AgCd₄Al(BF₄)₄F₁₂ (P-1) by r2SCAN+rVV10 -> magnetization M 0.00 Bohr magnetons per atom
Cu₃Be₈Si (P3m1), (0001)-oriented surface by DFT-r2SCAN -> surface energy per unit area 1.23 J m-2